YZr2Ga (Cmcm), (110) surface, 8.3 Å film by DFT-LDA (remark: doubtful: it includes the strain energy of another functional's geometry) → E_surf 1.71 J m-2
rhombohedral ordered Cs₂S₀.₅Se₀.₅ (R3̄m, rhombohedral), Cl at the S position, 1/4 substitution by HSE06 hybrid DFT (remark: doubtful: it includes the strain energy of another functional's geometry) → substitutional energy 0.01 eV
hexagonal Ag6 Ca1 Sr2 (P6/mmm, hexagonal), (101̄0) slab, 14.1 Å thick layer by AM05 → electronic density of states near the Fermi level (within about 0.2 eV) 0.331 states/eV per atom
tetragonal Ir8 Pd1 (I4/mmm, tetragonal) by PET-MAD-S 1.6 (machine-learned potential) → GH 165.0 GPa, E_Hill 410.8 GPa, stiffness matrix element C11 497.2 GPa, stiffness matrix element C12 129.2 GPa, stiffness matrix element C13 177.5 GPa, stiffness matrix element C33 452.8 GPa
tetragonal Al5 Hf1 Rh2 (I4/mmm, tetragonal), neutral Rh vacancy, 40-site supercell, all Δμ = 0 relative to the elemental phases by DFT (PBEsol) → formation energy E_f 2.11 eV
trigonal Cu2 Ga2 Mg1 Sr1 (P3̄m1, trigonal) by HSE06 hybrid DFT (remark: doubtful: it includes the strain energy of another functional's geometry) → ΔEf -0.30 eV/atom
orthorhombic ordered In₀.₅Ga₀.₅Se (Imm2, orthorhombic), two-dimensional structure, 2 layers thick by HSE06+D3 → average nearest-neighbour interatomic distance 2.505 angstrom, z_max − z_min of the atomic positions 13.61 angstrom, average interlayer distance d 8.445 angstrom
tetragonal Co1 La1 Sb2 (P4/nmm, tetragonal), neutral La vacancy, periodic cell with 32 atoms by r2SCAN meta-GGA → average displacement of first-nearest-neighbor atoms away from the defect site -0.010 angstrom, max. displacement of host atoms 0.133 angstrom